hexagonal intermetallic SrAuSn (space group #194)
functional: r2SCAN meta-GGA
ρ_calc: 7.83 g/cm^3
formation energy with respect to competing phases: 57 meV per atom
cohesive energy: 3.58 eV atom⁻¹
electronic DOS g(E_F): 0.37 per eV per atom

hexagonal BiTeCl (space group #186)
functional: r2SCAN+rVV10
ρ_calc: 6.24 g/cm^3
cohesive energy: 2.84 eV atom⁻¹

Co8Ni3Cu3 (space group P4/mmm)
functional: r2SCAN meta-GGA
ρ_calc: 9.11 g/cm^3
formation energy with respect to competing phases: 47 meV per atom
cohesive energy: 4.50 eV atom⁻¹
electronic DOS g(E_F): 0.68 per eV per atom

monoclinic Fe₂O₂(OH)Cl·H₂O (space group #4)
functional: DFT (PBE)
ρ_calc: 2.48 g/cm^3
formation energy with respect to competing phases: 36 meV per atom
cohesive energy: 4.13 eV atom⁻¹

MnVF8 (space group P21)
functional: r2SCAN+U+rVV10
ρ_calc: 3.11 g/cm^3
formation energy with respect to competing phases: 42 meV per atom

monoclinic Ca₂VO₃I (space group #11)
functional: r2SCAN meta-GGA
ρ_calc: 4.22 g/cm^3
cohesive energy: 5.35 eV atom⁻¹
electronic DOS g(E_F): 0.156 per eV per atom

PbMn2O4 (space group C2221)
functional: r2SCAN+U+rVV10
ρ_calc: 7.40 g/cm^3

monoclinic strontium manganese tungsten oxide Sr₃Mn₃W₂O₁₂ (space group #5)
functional: r2SCAN meta-GGA
ρ_calc: 6.59 g/cm^3
formation energy with respect to competing phases: 45 meV per atom
cohesive energy: 5.85 eV atom⁻¹

triclinic PtPo₂I₆ (space group #2)
functional: r2SCAN+rVV10
ρ_calc: 6.39 g/cm^3
cohesive energy: 2.38 eV atom⁻¹

monoclinic sodium calcium gallium oxide NaCa₄GaO₆ (space group #12)
functional: r2SCAN meta-GGA
ρ_calc: 3.82 g/cm^3
cohesive energy: 5.19 eV atom⁻¹

tetragonal thallium copper iron selenide TlCuFeSe₂ (space group #119)
functional: r2SCAN meta-GGA
ρ_calc: 7.20 g/cm^3
formation energy with respect to competing phases: 45 meV per atom
cohesive energy: 3.49 eV atom⁻¹

orthorhombic manganese tin sulfide MnSn₃S₄ (space group #31)
functional: r2SCAN meta-GGA
ρ_calc: 4.44 g/cm^3
cohesive energy: 3.71 eV atom⁻¹

triclinic sodium iron oxide Na₃Fe₂O₆ (space group #1)
functional: r2SCAN meta-GGA
ρ_calc: 3.72 g/cm^3
formation energy with respect to competing phases: 53 meV per atom
cohesive energy: 4.25 eV atom⁻¹

monoclinic manganese vanadium sulfide MnV₂S₄ (space group #12)
functional: r2SCAN meta-GGA
ρ_calc: 3.90 g/cm^3
formation energy with respect to competing phases: 0 meV per atom
cohesive energy: 4.69 eV atom⁻¹

orthorhombic Co(OH)₂F (space group #19)
functional: r2SCAN+U+rVV10
ρ_calc: 4.32 g/cm^3

antifluorite Na₂Se
functional: r2SCAN+rVV10
ρ_calc: 2.70 g/cm^3
formation energy with respect to competing phases: -229 meV per atom
cohesive energy: 2.91 eV atom⁻¹
measured: density 2.58 g/cm³ (CaF2 type), cohesive energy 2.72 eV per atom (heats of formation)

rhombohedral calcium palladium chloride CaPdCl₆ (space group #148)
functional: r2SCAN+rVV10
ρ_calc: 3.15 g/cm^3
cohesive energy: 3.19 eV atom⁻¹

hexagonal lanthanum platinum antimonide LaPtSb (space group #186)
functional: r2SCAN+rVV10
ρ_calc: 9.71 g/cm^3
cohesive energy: 5.67 eV atom⁻¹
electronic DOS g(E_F): 0.075 per eV per atom

monoclinic (HPOF₂)(PF₃) (space group #11)
functional: r2SCAN+D4
ρ_calc: 2.17 g/cm^3

tetragonal cesium silver mercury chloride Cs₂AgHgCl₆ (space group #139)
functional: r2SCAN+rVV10
ρ_calc: 4.51 g/cm^3
formation energy with respect to competing phases: 9 meV per atom
cohesive energy: 2.78 eV atom⁻¹

magnesium oxide MgO, ISPIN = 1
functional: r2SCAN meta-GGA
ρ_calc: 3.60 g/cm^3
cohesive energy: 5.25 eV atom⁻¹
measured: MgO (Fm-3m): density 3.58 g/cm³ (Irtran 5); MgO (rocksalt (B1), Fm-3m): cohesive energy 5.165 eV per atom

Heusler ScAu₂In
functional: DFT (PBE)
ρ_calc: 11.71 g/cm^3
formation energy with respect to competing phases: 8 meV per atom
cohesive energy: 3.76 eV atom⁻¹
electronic DOS g(E_F): 0.471 per eV per atom

hexagonal cesium magnesium arsenide CsMgAs (space group #194)
functional: r2SCAN+rVV10
ρ_calc: 3.76 g/cm^3
formation energy with respect to competing phases: 167 meV per atom
cohesive energy: 2.58 eV atom⁻¹

antiperovskite Rb₃OBr
functional: r2SCAN+rVV10
ρ_calc: 3.66 g/cm^3
formation energy with respect to competing phases: 20 meV per atom
cohesive energy: 2.82 eV atom⁻¹

cubic copper magnesium oxide Cu₂MgO₄ (space group #227)
functional: r2SCAN meta-GGA
ρ_calc: 5.01 g/cm^3
formation energy with respect to competing phases: 24 meV per atom
cohesive energy: 4.25 eV atom⁻¹

monoclinic Li₂Mn₃O(BO₃)₂ (space group #9)
functional: r2SCAN meta-GGA
ρ_calc: 3.56 g/cm^3
formation energy with respect to competing phases: 38 meV per atom

LiBF4 (space group P-42m)
functional: r2SCAN+rVV10
ρ_calc: 2.36 g/cm^3
formation energy with respect to competing phases: 55 meV per atom
cohesive energy: 5.06 eV atom⁻¹
measured: LiBF4 (P3121): density 1.967 g/cm³

cubic lithium europium cadmium germanide LiEuCdGe (space group #216)
functional: r2SCAN meta-GGA
ρ_calc: 6.61 g/cm^3
cohesive energy: 2.43 eV atom⁻¹
electronic DOS g(E_F): 0.447 per eV per atom

orthorhombic sodium strontium silver carbide NaSrAgC₄ (space group #63)
functional: r2SCAN meta-GGA
ρ_calc: 3.18 g/cm^3
formation energy with respect to competing phases: 282 meV per atom
cohesive energy: 4.99 eV atom⁻¹

monoclinic KLaNbMoO₆ (space group #15)
functional: r2SCAN meta-GGA
ρ_calc: 5.92 g/cm^3
formation energy with respect to competing phases: 47 meV per atom
cohesive energy: 6.19 eV atom⁻¹

rhombohedral RbSb₂O₃I (space group #160)
functional: r2SCAN+rVV10
ρ_calc: 4.70 g/cm^3
formation energy with respect to competing phases: 21 meV per atom
cohesive energy: 3.85 eV atom⁻¹

orthorhombic barium nickel antimonide Ba₂Ni₃Sb₄ (space group #72)
functional: r2SCAN+rVV10
ρ_calc: 7.02 g/cm^3
cohesive energy: 4.01 eV atom⁻¹
electronic DOS g(E_F): 0.597 per eV per atom